DFT results

PBE0-D3(BJ)//ωB97X-D3(BJ) predicts that gaseous Mo(PH3)⁻ (sextet, anion of: (phosphine)molybdenum) (remark: the ion is at best metastable) has an electronic energy of the octet relative to the sextet of 0.25 eV.